BeZn4Se5 (space group R3m); PBEsol (remark: without LO-TO splitting); ω$_{max}$(Γ) 522 cm-1
tetragonal Ga$_{2}$SrB$_{2}$N (space group I4/mmm); SevenNet-0 (machine-learned potential); bulk modulus B 89 GPa
monoclinic Sc$_{3}$Cd$_{3}$Sb$_{3}$SeS$_{2}$ (space group Cm); PBEsol; volume 29.7 Å3/atom
HfPtAg (space group I4mm); PBEsol (remark: without LO-TO splitting); ω$_{max}$(Γ) 188 cm-1
RbCsAg2Au2P2 (space group C2); PBEsol (remark: doubtful); mean high-frequency relative permittivity 9.949; directionally averaged long-wavelength refractive index 3.154
rhombohedral ordered MgSn$_{0.5}$Ge$_{0.5}$Se$_{3}$ (space group R3); HSE06; enthalpy of formation -0.64 eV/atom
Ge2Sn4SiC (space group Amm2), +1.6% uniaxial strain along [100], other dimensions held; PBEsol; electronic DOS in a window of about ±0.2 eV centered on the Fermi energy 0.230 states/eV per atom; strain energy per atom 1.791 meV per atom; tension-positive uniaxial stress 1.442 GPa
tetragonal Al$_{2}$SrTe$_{4}$ (space group I422), -0.75% biaxial strain in the (001) plane; rVV10; volume 33.6 Å3/atom
orthorhombic Ga$_{2}$AlCa (space group Cmcm); SevenNet-0 (machine-learned potential); lowest optical-branch frequency at the BZ center (negative for an imaginary mode) 61.58 cm-1
cubic BiCo$_{4}$In$_{4}$Sb$_{3}$ (space group P$\bar{4}$3m), -1% uniaxial strain along [110]; r2SCAN; lowest optical-branch frequency at the BZ center (negative for an imaginary mode) 60.81 cm-1
ZnCd3S4 (space group Pm-3m); r2SCAN (remark: doubtful); electronic DOS in a window of about ±0.4 eV centered on the Fermi energy 0.200 states/eV per atom
tetragonal AgPtW (space group P4/nmm), +2.4% biaxial strain in the (001) plane, other dimensions held; HSEsol; electronic DOS in a window of about ±0.2 eV centered on the Fermi energy 0.335 states/eV per atom; strain energy per atom 27.72 meV per atom; mean biaxial stress (tension positive) 11.26 GPa
tetragonal In$_{3}$CdBa (space group I$\bar{4}$m2); MACE-MPA-0 (machine-learned potential); lowest optical-branch frequency at the BZ center (negative for an imaginary mode) 14.08 cm-1
half-Heusler SnCoTa; HSE06 (remark: without LO-TO splitting); ω$_{max}$(Γ) 267 cm-1
K3RbF4 (space group Cmmm); PBEsol; electron band mass 0.52 mₑ
ilmenite-type NiMnO$_{3}$, -1% biaxial strain in the (0001) plane; PBEsol; lowest optical-branch frequency at the BZ center (negative for an imaginary mode) 198.7 cm-1